First-principles data

crystal, case, method, remark, ⁷⁵As isotropic hfcc [MHz], ⁷⁵As anisotropic hyperfine constant b (A∥ = a + 2b) [MHz]
cubic GaAs, "interstitial tantalum (Ta_i), charge +1, spin 1, about C3v symmetry, nucleus: As with 4 Ga at 2.47 to 2.55 Å and 1 Ta at 2.83 Å, 2.83 Å from the atom with the most spin, mean of 3 alike", r²SCAN on HSE06 geometries, the isotropic part lacks core polarization; in a test radical the isotropic part was over 25% off the all-electron value, 10.1, 16.9
α-GaN, "arsenic-magnesium pair (As_N–Mg_Ga), charge 0, spin 1/2, about C3v symmetry, nucleus: As with 3 Ga at 2.28 to 2.29 Å and 1 Mg at 2.52 Å, part of the defect and with the most spin", r²SCAN on HSE06 geometries, the isotropic part lacks core polarization; in a test radical the isotropic part was over 25% off the all-electron value, 109, 193